First-principles data

With r²SCAN ΔSCF, we obtain for an O atom (bonded to 3 Ti at 1.99 to 2.36 Å and 1 Hf at 2.10 Å; 2.2 Å from the defect's centre; 1.2 Å outside the electrode's outer plane that the polarization points towards) at interstitial F (2.4 Å into the orthorhombic Hf0.5Zr0.5O2 from the electrode's outer plane that the polarization points towards) in a stack of orthorhombic Hf₀.₅Zr₀.₅O₂ capacitor with TiN(111) electrodes and an excess of 5.6 oxygen atoms per nm² (remark: atoms' shifts narrowly missed their lab check; one small model of the interface; the oxide has a head-to-head domain wall; the shift's zero is unsure by a few tenths of an eV) a core-level O 1s binding-energy shift (relative to the mean line 3 to 5.5 Å from the metal in the orthorhombic Hf0.5Zr0.5O2 without the defect) of -0.57 eV.

Calculations on an O atom (bonded to 1 H at 0.99 Å, 1 Zn at 1.99 Å and 1 In at 2.02 Å; bonded to the added H; 2.1 Å into the amorphous InGaZnO4 from the interface) at Si on Ga's site with added H (charge +2; 2.6 Å into the amorphous InGaZnO4 from the interface) in a stack of a-HfO₂ on a-InGaZnO₄ with r²SCAN ΔSCF on HSE06 geometries (remark: atoms' shifts narrowly missed their lab check; one small model of the interface; includes a wider rearrangement of the stack) yield a core-level O 1s binding-energy shift (relative to the mean line inside the amorphous InGaZnO4 without the defect) of 0.94 eV.